Computed values

- VWMo<sub>2</sub>Se<sub>5</sub>Te<sub>3</sub> (space group Pm, No. 6), at 3 GPa: mBEEF (remark: doubtful: the average over energy may be far from the value at the Fermi level itself, and can even change the other way) DOS within ~0.4 eV of E<sub>F</sub> 0.393 states/eV per atom
- InFeMnV (space group F-43m, No. 216): MS-PBEl (remark: doubtful) net magnetic moment μ 1.07 μB/atom